Relaxed structures from a DFT study of the etch step (*Si)(*SiH)2SiH + H2O(g) + NH3(g) → (*Si)(*SiH)2Si(OH) + H2(g) + NH3(g) (H2O replacing H, with NH3 as the proton's relay) on Si(110), with one H on each top Si atom

They can include metastable forms, forms that only their symmetry keeps from distorting, and reference structures, such as a clean host or a free molecule. Many lattices were held, and may come from another functional. Learned potentials proposed many of the starting structures, and made any amorphous part.

A slab (29 H, 1 N, 1 O and 60 Si atoms), relaxed in r2SCAN+rVV10 with the first 24 atoms held:
91
Lattice="11.531 0 0 0 10.8715 0 0 0 27.5" pbc="T T F"
H 0 0.874 6
H 3.844 0.874 6
H 7.687 0.874 6
H 1.922 3.203 6
H 5.766 3.203 6
H 9.609 3.203 6
H 0 6.309 6
H 3.844 6.309 6
H 7.687 6.309 6
H 1.922 8.639 6
H 5.766 8.639 6
H 9.609 8.639 6
Si 0 0 7.214
Si 3.844 0 7.214
Si 7.687 0 7.214
Si 1.922 4.077 7.214
Si 5.766 4.077 7.214
Si 9.609 4.077 7.214
Si 0 5.436 7.214
Si 3.844 5.436 7.214
Si 7.687 5.436 7.214
Si 1.922 9.513 7.214
Si 5.766 9.513 7.214
Si 9.609 9.513 7.214
Si 0.001 1.358 9.127
Si 3.845 1.36 9.126
Si 7.687 1.359 9.127
Si 1.922 2.716 9.125
Si 5.766 2.718 9.125
Si 9.61 2.716 9.127
Si 0.001 6.797 9.126
Si 3.844 6.797 9.126
Si 7.689 6.797 9.124
Si 1.923 8.155 9.127
Si 5.767 8.155 9.127
Si 9.61 8.155 9.127
Si 3.848 0.003 11.047
Si 7.687 0.003 11.048
Si 1.923 4.079 11.04
Si 5.768 4.079 11.04
Si 9.61 4.078 11.043
Si 0.001 5.437 11.044
Si 3.846 5.436 11.042
Si 7.688 5.437 11.038
Si 1.927 9.514 11.047
Si 5.767 9.512 11.048
Si 9.608 9.515 11.045
Si 0.002 10.869 11.044
Si -0.001 1.36 12.96
Si 3.857 1.373 12.96
Si 7.683 1.37 12.963
Si 1.924 2.713 12.953
Si 5.771 2.748 12.974
Si 9.611 2.721 12.963
Si 0.002 6.799 12.96
Si 3.848 6.785 12.967
Si 7.692 6.783 12.962
Si 1.929 8.15 12.963
Si 5.77 8.146 12.964
Si 9.607 8.151 12.959
Si 1.919 4.089 14.852
Si 5.784 4.097 14.909
Si 9.611 4.088 14.872
Si -0.001 5.43 14.866
Si 3.849 5.421 14.885
Si 7.701 5.443 14.891
Si 1.923 9.524 14.867
Si 5.767 9.523 14.868
Si 9.606 9.519 14.868
Si 3.845 10.866 14.862
Si 7.688 10.867 14.868
Si 11.528 10.86 14.867
H 3.844 0.86 16.084
H 7.688 0.858 16.09
H 11.526 0.858 16.083
H 5.787 3.146 16.054
H 1.892 3.203 16.061
H 9.625 3.212 16.083
H 0.013 6.298 16.084
H 3.792 6.317 16.079
H 7.751 6.358 16.064
H 1.929 8.661 16.088
H 5.762 8.662 16.091
H 9.601 8.652 16.086
H 3.254 3.248 17.732
O 5.968 5.288 17.851
H 5.572 6.162 17.919
H 5.246 4.659 18.084
H 4.572 2.419 18.196
N 4.04 3.265 18.374
H 3.662 3.186 19.312

A slab (29 H, 1 N, 1 O and 60 Si atoms), relaxed in r2SCAN+rVV10 with the first 24 atoms held:
91
Lattice="11.531 0 0 0 10.8715 0 0 0 27.5" pbc="T T F"
H 0 0.874 6
H 3.844 0.874 6
H 7.687 0.874 6
H 1.922 3.203 6
H 5.766 3.203 6
H 9.609 3.203 6
H 0 6.309 6
H 3.844 6.309 6
H 7.687 6.309 6
H 1.922 8.639 6
H 5.766 8.639 6
H 9.609 8.639 6
Si 0 0 7.214
Si 3.844 0 7.214
Si 7.687 0 7.214
Si 1.922 4.077 7.214
Si 5.766 4.077 7.214
Si 9.609 4.077 7.214
Si 0 5.436 7.214
Si 3.844 5.436 7.214
Si 7.687 5.436 7.214
Si 1.922 9.513 7.214
Si 5.766 9.513 7.214
Si 9.609 9.513 7.214
Si 0 1.358 9.126
Si 3.845 1.359 9.126
Si 7.686 1.359 9.127
Si 1.922 2.716 9.125
Si 5.766 2.717 9.124
Si 9.609 2.716 9.126
Si 0 6.797 9.125
Si 3.844 6.797 9.125
Si 7.688 6.797 9.124
Si 1.922 8.155 9.127
Si 5.766 8.154 9.126
Si 9.609 8.155 9.126
Si 3.847 0.002 11.046
Si 7.684 0.002 11.047
Si 1.921 4.079 11.038
Si 5.766 4.077 11.04
Si 9.608 4.078 11.042
Si 3.845 5.434 11.039
Si 7.686 5.436 11.037
Si 11.53 5.435 11.041
Si 1.924 9.514 11.046
Si 5.765 9.511 11.046
Si 9.606 9.515 11.044
Si -0.001 10.869 11.043
Si 1.92 2.714 12.95
Si 3.853 1.372 12.959
Si 7.678 1.369 12.962
Si 11.527 1.362 12.956
Si 5.767 2.748 12.976
Si 9.606 2.72 12.961
Si 3.845 6.782 12.965
Si 7.688 6.78 12.963
Si 11.529 6.798 12.957
Si 1.925 8.147 12.959
Si 5.767 8.143 12.962
Si 9.603 8.15 12.958
Si 1.915 4.086 14.85
Si 5.776 4.093 14.915
Si 9.608 4.086 14.87
Si 3.842 5.419 14.884
Si 7.694 5.437 14.893
Si 11.527 5.428 14.862
Si 1.919 9.522 14.863
Si 5.766 9.519 14.864
Si 9.606 9.521 14.864
Si 3.843 10.861 14.858
Si 7.685 10.865 14.866
Si 11.528 10.863 14.862
H 0 0.858 16.08
H 3.842 0.853 16.083
H 7.683 0.856 16.087
H 5.776 3.137 16.057
H 1.888 3.199 16.057
H 9.624 3.211 16.082
H 0.009 6.295 16.08
H 3.783 6.319 16.076
H 7.745 6.352 16.067
H 1.923 8.659 16.084
H 5.76 8.654 16.086
H 9.608 8.656 16.083
H 3.752 2.814 17.649
O 5.91 5.254 17.844
H 5.645 6.174 17.926
H 5.102 4.733 18.062
N 3.718 3.52 18.379
H 2.761 3.855 18.408
H 3.894 3.044 19.258

A slab (29 H, 1 N, 1 O and 60 Si atoms), relaxed in r2SCAN+rVV10 with the first 24 atoms held:
91
Lattice="11.531 0 0 0 10.8715 0 0 0 27.5" pbc="T T F"
H 0 0.874 6
H 3.844 0.874 6
H 7.687 0.874 6
H 1.922 3.203 6
H 5.766 3.203 6
H 9.609 3.203 6
H 0 6.309 6
H 3.844 6.309 6
H 7.687 6.309 6
H 1.922 8.639 6
H 5.766 8.639 6
H 9.609 8.639 6
Si 0 0 7.214
Si 3.844 0 7.214
Si 7.687 0 7.214
Si 1.922 4.077 7.214
Si 5.766 4.077 7.214
Si 9.609 4.077 7.214
Si 0 5.436 7.214
Si 3.844 5.436 7.214
Si 7.687 5.436 7.214
Si 1.922 9.513 7.214
Si 5.766 9.513 7.214
Si 9.609 9.513 7.214
Si 0.002 1.357 9.126
Si 3.842 1.358 9.127
Si 7.687 1.358 9.126
Si 1.921 2.717 9.124
Si 5.765 2.715 9.122
Si 9.61 2.715 9.126
Si -0.001 6.796 9.126
Si 3.842 6.797 9.125
Si 7.687 6.799 9.123
Si 1.921 8.154 9.127
Si 5.763 8.154 9.126
Si 9.61 8.155 9.126
Si 3.841 0 11.046
Si 1.921 4.079 11.038
Si 5.765 4.084 11.031
Si 9.608 4.079 11.04
Si 0 5.436 11.043
Si 3.842 5.436 11.04
Si 7.687 5.438 11.037
Si 5.759 9.51 11.047
Si 9.611 9.515 11.043
Si 0.004 10.869 11.044
Si 7.684 10.867 11.043
Si 1.925 9.504 11.051
Si 0.002 1.368 12.954
Si 3.839 1.368 12.959
Si 7.679 1.371 12.951
Si 1.92 2.734 12.961
Si 5.757 2.734 12.953
Si 9.608 2.72 12.957
Si 0.002 6.787 12.968
Si 3.849 6.757 12.983
Si 7.686 6.799 12.952
Si 1.931 8.135 12.968
Si 5.756 8.142 12.963
Si 9.612 8.151 12.957
Si 7.683 10.852 14.844
Si 1.916 4.071 14.895
Si 5.772 4.073 14.891
Si 9.605 4.089 14.864
Si 0.001 5.42 14.879
Si 3.841 5.41 14.929
Si 7.685 5.435 14.86
Si 1.919 9.52 14.866
Si 5.754 9.519 14.865
Si 9.614 9.523 14.863
Si 0.001 10.868 14.859
Si 3.836 10.867 14.864
H 7.688 0.849 16.072
H 3.84 0.862 16.081
H 11.527 0.864 16.075
H 1.861 3.141 16.058
H 9.591 3.211 16.075
H 7.698 6.308 16.074
H 11.517 6.297 16.088
H 3.849 6.353 16.082
H 1.911 8.666 16.092
H 5.766 8.661 16.089
H 9.604 8.661 16.084
O 5.777 3.087 16.241
H 6.451 2.395 16.258
H 4.298 3.511 17.729
H 2.012 1.183 18.049
N 3.593 4.14 18.105
H 2.94 3.576 18.638
H 1.931 0.91 18.738
H 4.067 4.743 18.769

A slab (29 H, 1 N, 1 O and 60 Si atoms), relaxed in r2SCAN+rVV10 with the first 24 atoms held:
91
Lattice="11.531 0 0 0 10.8715 0 0 0 27.5" pbc="T T F"
H 0 0.874 6
H 3.844 0.874 6
H 7.687 0.874 6
H 1.922 3.203 6
H 5.766 3.203 6
H 9.609 3.203 6
H 0 6.309 6
H 3.844 6.309 6
H 7.687 6.309 6
H 1.922 8.639 6
H 5.766 8.639 6
H 9.609 8.639 6
Si 0 0 7.214
Si 3.844 0 7.214
Si 7.687 0 7.214
Si 1.922 4.077 7.214
Si 5.766 4.077 7.214
Si 9.609 4.077 7.214
Si 0 5.436 7.214
Si 3.844 5.436 7.214
Si 7.687 5.436 7.214
Si 1.922 9.513 7.214
Si 5.766 9.513 7.214
Si 9.609 9.513 7.214
Si 0.001 1.358 9.126
Si 3.842 1.359 9.127
Si 7.687 1.359 9.125
Si 1.921 2.717 9.126
Si 5.765 2.716 9.123
Si 9.61 2.716 9.126
Si 0 6.795 9.126
Si 3.843 6.796 9.126
Si 7.688 6.798 9.124
Si 1.921 8.154 9.127
Si 5.764 8.154 9.125
Si 9.61 8.154 9.126
Si 3.841 0 11.047
Si 1.921 4.077 11.043
Si 5.765 4.082 11.035
Si 9.609 4.078 11.041
Si -0.001 5.436 11.043
Si 3.842 5.435 11.042
Si 7.687 5.437 11.038
Si 1.923 9.508 11.047
Si 5.762 9.512 11.044
Si 9.61 9.514 11.043
Si 0.002 10.87 11.044
Si 7.686 10.869 11.041
Si 0.001 1.363 12.959
Si 3.842 1.363 12.963
Si 7.681 1.369 12.951
Si 1.922 2.723 12.964
Si 5.76 2.73 12.957
Si 9.608 2.72 12.959
Si 3.847 6.78 12.969
Si 7.685 6.795 12.956
Si 11.53 6.789 12.966
Si 1.924 8.142 12.963
Si 5.762 8.149 12.961
Si 9.609 8.151 12.958
Si 7.682 10.856 14.848
Si 1.92 4.078 14.882
Si 5.767 4.071 14.894
Si 9.607 4.09 14.866
Si 0.002 5.423 14.877
Si 3.845 5.417 14.891
Si 7.684 5.43 14.865
Si 1.918 9.515 14.866
Si 5.755 9.521 14.867
Si 9.61 9.522 14.865
Si 0 10.863 14.864
Si 3.834 10.864 14.871
H 3.83 0.856 16.089
H 7.686 0.858 16.071
H 11.528 0.858 16.081
H 1.902 3.193 16.083
H 9.598 3.211 16.078
H 3.84 6.312 16.087
H 7.695 6.305 16.079
H 11.526 6.298 16.087
H 1.915 8.65 16.084
H 5.77 8.656 16.086
H 9.6 8.657 16.084
H 6.384 2.43 16.33
O 5.713 3.12 16.259
H 3.889 3.945 18.106
H 3.306 4.265 18.447
H 2.287 6.651 20.499
N 2.043 5.669 20.565
H 2.882 5.184 20.865
H 1.376 5.588 21.325

A slab (29 H, 1 N, 1 O and 60 Si atoms), relaxed in r2SCAN+rVV10 with the first 24 atoms held:
91
Lattice="11.531 0 0 0 10.8715 0 0 0 27.5" pbc="T T F"
H 0 0.874 6
H 3.844 0.874 6
H 7.687 0.874 6
H 1.922 3.203 6
H 5.766 3.203 6
H 9.609 3.203 6
H 0 6.309 6
H 3.844 6.309 6
H 7.687 6.309 6
H 1.922 8.639 6
H 5.766 8.639 6
H 9.609 8.639 6
Si 0 0 7.214
Si 3.844 0 7.214
Si 7.687 0 7.214
Si 1.922 4.077 7.214
Si 5.766 4.077 7.214
Si 9.609 4.077 7.214
Si 0 5.436 7.214
Si 3.844 5.436 7.214
Si 7.687 5.436 7.214
Si 1.922 9.513 7.214
Si 5.766 9.513 7.214
Si 9.609 9.513 7.214
Si 0 1.359 9.126
Si 3.843 1.36 9.126
Si 7.687 1.359 9.127
Si 1.921 2.717 9.125
Si 5.765 2.716 9.125
Si 9.609 2.716 9.126
Si -0.001 6.797 9.125
Si 3.843 6.797 9.124
Si 7.687 6.798 9.124
Si 1.922 8.154 9.127
Si 5.765 8.154 9.125
Si 9.609 8.155 9.127
Si 0.001 0 11.044
Si 3.842 0.003 11.046
Si 7.683 0 11.046
Si 1.92 4.078 11.039
Si 5.763 4.078 11.041
Si 9.609 4.078 11.041
Si -0.001 5.436 11.042
Si 3.841 5.435 11.037
Si 7.686 5.434 11.037
Si 1.922 9.511 11.047
Si 5.761 9.513 11.045
Si 9.608 9.517 11.043
Si 0.004 1.364 12.959
Si 3.84 1.371 12.962
Si 7.681 1.366 12.961
Si 1.919 2.733 12.964
Si 5.762 2.731 12.969
Si 9.609 2.716 12.958
Si -0.001 6.793 12.961
Si 3.839 6.768 12.969
Si 7.685 6.8 12.95
Si 1.927 8.143 12.96
Si 5.753 8.142 12.957
Si 9.61 8.153 12.957
Si 7.69 5.424 14.849
Si 1.913 4.077 14.892
Si 5.76 4.095 14.887
Si 9.612 4.085 14.864
Si -0.001 5.428 14.871
Si 3.829 5.423 14.907
Si 1.92 9.518 14.864
Si 5.761 9.522 14.857
Si 9.609 9.523 14.864
Si 0.001 10.864 14.865
Si 3.839 10.864 14.864
Si 7.685 10.861 14.864
H 3.829 6.379 16.049
H 0.006 0.859 16.083
H 3.844 0.856 16.086
H 7.679 0.852 16.085
H 1.871 3.167 16.07
H 5.815 3.199 16.08
H 9.598 3.217 16.081
H 7.72 6.312 16.057
H 11.516 6.304 16.081
H 1.922 8.655 16.085
H 5.763 8.657 16.08
H 9.607 8.654 16.081
H 6.253 6.434 17.588
O 3.668 4.307 17.86
H 3.998 3.426 18.061
H 4.401 4.921 18.096
N 5.606 6.322 18.364
H 5.023 7.153 18.373
H 6.159 6.339 19.214

A slab (29 H, 1 N, 1 O and 60 Si atoms), relaxed in r2SCAN+rVV10 with the first 24 atoms held:
91
Lattice="11.531 0 0 0 10.8715 0 0 0 27.5" pbc="T T F"
H 0 0.874 6
H 3.844 0.874 6
H 7.687 0.874 6
H 1.922 3.203 6
H 5.766 3.203 6
H 9.609 3.203 6
H 0 6.309 6
H 3.844 6.309 6
H 7.687 6.309 6
H 1.922 8.639 6
H 5.766 8.639 6
H 9.609 8.639 6
Si 0 0 7.214
Si 3.844 0 7.214
Si 7.687 0 7.214
Si 1.922 4.077 7.214
Si 5.766 4.077 7.214
Si 9.609 4.077 7.214
Si 0 5.436 7.214
Si 3.844 5.436 7.214
Si 7.687 5.436 7.214
Si 1.922 9.513 7.214
Si 5.766 9.513 7.214
Si 9.609 9.513 7.214
Si 0 1.36 9.126
Si 3.843 1.36 9.125
Si 7.688 1.36 9.126
Si 1.922 2.718 9.127
Si 5.766 2.717 9.122
Si 9.609 2.718 9.127
Si 0 6.795 9.125
Si 3.844 6.796 9.126
Si 7.688 6.796 9.125
Si 1.921 8.152 9.126
Si 5.766 8.153 9.126
Si 9.61 8.153 9.126
Si 0 0 11.043
Si 7.688 -0.001 11.042
Si 1.921 4.08 11.043
Si 5.766 4.08 11.035
Si 9.608 4.079 11.044
Si 3.844 5.438 11.044
Si 7.687 5.438 11.043
Si 11.53 5.437 11.044
Si 1.921 9.512 11.043
Si 5.766 9.513 11.044
Si 9.609 9.513 11.043
Si 3.843 10.869 11.04
Si 5.768 2.714 12.943
Si 0 1.359 12.96
Si 3.844 1.36 12.954
Si 7.688 1.354 12.961
Si 1.921 2.717 12.958
Si 9.608 2.715 12.959
Si 3.846 6.799 12.963
Si 7.686 6.801 12.961
Si 11.528 6.797 12.962
Si 1.921 8.152 12.961
Si 5.765 8.162 12.97
Si 9.609 8.158 12.964
Si 7.689 0.008 14.885
Si 1.92 4.083 14.868
Si 5.766 4.071 14.851
Si 9.609 4.081 14.869
Si 3.847 5.417 14.862
Si 7.684 5.418 14.859
Si 11.529 5.425 14.868
Si 1.921 9.523 14.867
Si 5.771 9.533 14.88
Si 9.604 9.529 14.87
Si -0.001 10.863 14.869
Si 3.842 10.864 14.862
H 5.773 3.18 16.049
H 0.004 0.865 16.082
H 3.817 0.875 16.071
H 7.683 0.883 16.093
H 1.923 3.213 16.084
H 9.603 3.215 16.087
H 3.857 6.28 16.086
H 7.674 6.282 16.082
H 11.528 6.293 16.086
H 1.93 8.655 16.084
H 5.761 8.656 16.091
H 9.612 8.654 16.082
H 5.085 1.385 17.815
O 5.918 1.626 18.232
H 6.812 4.81 18.183
H 5.205 5.059 18.179
H 5.86 2.598 18.353
N 5.94 4.499 18.601
H 5.978 4.755 19.582

A slab (29 H, 1 N, 1 O and 60 Si atoms), relaxed in r2SCAN+rVV10 with the first 24 atoms held:
91
Lattice="11.531 0 0 0 10.8715 0 0 0 27.5" pbc="T T F"
H 0 0.874 6
H 3.844 0.874 6
H 7.687 0.874 6
H 1.922 3.203 6
H 5.766 3.203 6
H 9.609 3.203 6
H 0 6.309 6
H 3.844 6.309 6
H 7.687 6.309 6
H 1.922 8.639 6
H 5.766 8.639 6
H 9.609 8.639 6
Si 0 0 7.214
Si 3.844 0 7.214
Si 7.687 0 7.214
Si 1.922 4.077 7.214
Si 5.766 4.077 7.214
Si 9.609 4.077 7.214
Si 0 5.436 7.214
Si 3.844 5.436 7.214
Si 7.687 5.436 7.214
Si 1.922 9.513 7.214
Si 5.766 9.513 7.214
Si 9.609 9.513 7.214
Si 0.001 1.359 9.126
Si 3.843 1.36 9.124
Si 7.686 1.359 9.126
Si 1.921 2.718 9.126
Si 5.765 2.717 9.123
Si 9.609 2.716 9.126
Si -0.001 6.796 9.125
Si 3.843 6.795 9.127
Si 7.686 6.798 9.125
Si 1.922 8.153 9.126
Si 5.763 8.154 9.127
Si 9.609 8.154 9.126
Si 3.842 0 11.04
Si 1.922 4.08 11.04
Si 5.764 4.08 11.036
Si 9.608 4.08 11.041
Si 0 5.436 11.041
Si 3.844 5.438 11.045
Si 7.685 5.438 11.041
Si 1.924 9.508 11.047
Si 5.761 9.51 11.049
Si 9.61 9.516 11.042
Si 0.003 10.87 11.044
Si 7.684 10.868 11.043
Si 3.843 1.372 12.949
Si 0.004 1.366 12.957
Si 7.684 1.367 12.953
Si 1.921 2.732 12.962
Si 5.765 2.731 12.958
Si 9.61 2.719 12.957
Si 0 6.793 12.96
Si 3.844 6.761 12.988
Si 7.685 6.799 12.96
Si 1.93 8.137 12.96
Si 5.753 8.144 12.967
Si 9.61 8.152 12.956
Si 3.833 10.86 14.843
Si 1.919 4.077 14.89
Si 5.773 4.08 14.881
Si 9.61 4.088 14.864
Si 0.002 5.425 14.867
Si 3.845 5.41 14.93
Si 7.689 5.427 14.863
Si 1.915 9.514 14.861
Si 5.762 9.525 14.871
Si 9.611 9.521 14.863
Si 0 10.865 14.862
Si 7.689 10.862 14.854
H 0.002 0.856 16.083
H 3.799 0.875 16.053
H 7.701 0.864 16.072
H 1.86 3.166 16.07
H 5.843 3.166 16.057
H 9.606 3.215 16.079
H 7.695 6.299 16.079
H 11.522 6.3 16.08
H 3.848 6.361 16.076
H 1.926 8.659 16.087
H 5.759 8.671 16.097
H 9.605 8.657 16.082
H 5.094 1.013 17.444
H 6.468 1.465 17.903
N 3.935 4.132 18.002
O 5.557 1.384 18.206
H 4.467 3.286 18.2
H 3.039 4.03 18.469
H 4.414 4.894 18.472

A slab (29 H, 1 N, 1 O and 60 Si atoms), relaxed in r2SCAN+rVV10 with the first 24 atoms held:
91
Lattice="11.531 0 0 0 10.8715 0 0 0 27.5" pbc="T T F"
H 0 0.874 6
H 3.844 0.874 6
H 7.687 0.874 6
H 1.922 3.203 6
H 5.766 3.203 6
H 9.609 3.203 6
H 0 6.309 6
H 3.844 6.309 6
H 7.687 6.309 6
H 1.922 8.639 6
H 5.766 8.639 6
H 9.609 8.639 6
Si 0 0 7.214
Si 3.844 0 7.214
Si 7.687 0 7.214
Si 1.922 4.077 7.214
Si 5.766 4.077 7.214
Si 9.609 4.077 7.214
Si 0 5.436 7.214
Si 3.844 5.436 7.214
Si 7.687 5.436 7.214
Si 1.922 9.513 7.214
Si 5.766 9.513 7.214
Si 9.609 9.513 7.214
Si 0 1.358 9.125
Si 3.845 1.359 9.126
Si 7.687 1.359 9.127
Si 1.922 2.715 9.124
Si 5.766 2.717 9.124
Si 9.609 2.716 9.126
Si 0 6.797 9.125
Si 3.844 6.797 9.125
Si 7.688 6.797 9.124
Si 1.922 8.154 9.127
Si 5.766 8.154 9.126
Si 9.609 8.155 9.126
Si 3.846 0.001 11.046
Si 7.684 0.002 11.047
Si 1.922 4.079 11.036
Si 5.767 4.078 11.038
Si 9.608 4.077 11.042
Si -0.001 5.435 11.041
Si 3.846 5.434 11.039
Si 7.687 5.436 11.038
Si 1.924 9.513 11.045
Si 5.765 9.51 11.046
Si 9.606 9.513 11.044
Si 11.529 10.868 11.042
Si 1.921 2.713 12.947
Si 3.854 1.37 12.958
Si 7.679 1.368 12.962
Si 11.527 1.362 12.954
Si 5.768 2.746 12.972
Si 9.606 2.721 12.961
Si 3.845 6.781 12.966
Si 7.688 6.78 12.964
Si 11.529 6.798 12.956
Si 1.925 8.147 12.959
Si 5.767 8.142 12.962
Si 9.604 8.15 12.958
Si 1.914 4.087 14.846
Si 5.777 4.091 14.91
Si 9.607 4.087 14.871
Si 3.844 5.417 14.885
Si 7.694 5.437 14.894
Si 11.527 5.429 14.862
Si 1.92 9.522 14.862
Si 5.766 9.518 14.864
Si 9.608 9.522 14.863
Si 3.843 10.861 14.858
Si 7.686 10.864 14.865
Si 11.53 10.864 14.859
H 0.001 0.861 16.076
H 3.841 0.854 16.082
H 7.683 0.855 16.087
H 5.778 3.133 16.051
H 1.88 3.198 16.052
H 9.624 3.212 16.082
H 0.01 6.297 16.079
H 3.787 6.314 16.078
H 7.74 6.351 16.069
H 1.921 8.66 16.084
H 5.761 8.654 16.086
H 9.613 8.658 16.083
H 3.173 3.225 17.73
O 5.921 5.232 17.859
H 5.558 6.115 17.97
H 5.183 4.621 18.088
H 4.491 2.403 18.205
N 3.956 3.248 18.376
H 3.573 3.172 19.312
